Simulation summary

Al7 N8 Sc1 (Cm), Bi substituting for Sc, chemically ordered alloy by DD-RSH-CAM → emission FWHM at 300 K for electron capture in charge state +2 0.66 eV
MgZnSe2 (P-4m2), Hf on Zn's site, an ordered alloy by DD-RSH-CAM → free-to-bound emission linewidth at 300 K (hole capture in charge state +1) 0.36 eV
monoclinic arsenic(III) selenide, Rh substituting for As, occupying 4e with 3 Se neighbours at an average 2.42 Å by HSE06 → free-to-bound emission linewidth at 300 K (hole capture in charge state -1) 0.31 eV
Al7 Ga1 N8 (Cm), Sr substituting for Al, atomically ordered alloy, substitution at the 2a Wyckoff site, 4 neighbouring N atoms, average site–N distance 1.90 Å by HSE06 (remark: a lower state may be missing; not checked against measurements) → emission FWHM at 300 K for electron capture in charge state 0 0.60 eV
A-type lanthanum(III) oxide, Co at an interstitial site by HSE06 (remark: a lower state may be missing; this method missed its lab check on levels) → emission FWHM at 300 K for electron capture in charge state +2 0.60 eV
S3 Se1 Zn4 (P-43m), Ti at an interstitial site, chemically ordered alloy by DD-RSH-CAM (remark: a lower state may be missing; this method missed its lab check on levels) → free-to-bound emission linewidth at 300 K (hole capture in charge state +1) 0.31 eV
wurtzite AlN (P63mc), B on Al's site by DD-RSH-CAM → emission FWHM at 300 K for electron capture in charge state +1 0.77 eV
CuAu-ordered GaAlAs2, vanadium substituting for Ga, chemically ordered alloy by HSE06 (remark: this method missed its lab check on levels) → free-to-bound emission linewidth at 300 K (hole capture in charge state -1) 0.24 eV
magnesium aluminium oxide spinel, Ru substituting for Al by HSE06 → emission FWHM at 300 K for electron capture in charge state +1 0.73 eV
Al1 Ga1 Sb2 (P-4m2), Pt substituting for Ga, chemically ordered alloy by DD-RSH-CAM (remark: a lower state may be missing) → emission FWHM at 300 K for electron capture in charge state 0 0.19 eV
zircon (ZrSiO4), Be substituting for Si by HSE06 → emission FWHM at 300 K for electron capture in charge state -1 0.80 eV